Calculated properties

formula; symmetry; system; functional; result
InGa2AlAs4; R3m; -3% uniaxial strain along [0001]; PET-MAD-S 1.6 (machine-learned potential); "E_strain 8.087 meV/atom; uniaxial tensile stress (negative in compression) -3.581 GPa"
WTe2; -; sheet, +0.5% biaxial strain in its plane; PET-OMAD-S (machine-learned potential); "E_strain 0.544 meV/atom; mean in-plane stress (σxx + σyy)/2 (negative in compression) 0.482 N/m"
InAl2P3; Pmm2; +1% uniaxial strain along [010]; GFN1-xTB (tight binding); "E_strain 0.586 meV/atom; uniaxial tensile stress (negative in compression) 0.830 GPa"
ordered PbS0.5Se0.5; -; sheet, +1% biaxial strain in its plane; PET-MAD-S 1.6 (machine-learned potential); "E_strain 1.504 meV/atom; mean in-plane stress (σxx + σyy)/2 (negative in compression) 0.499 N/m"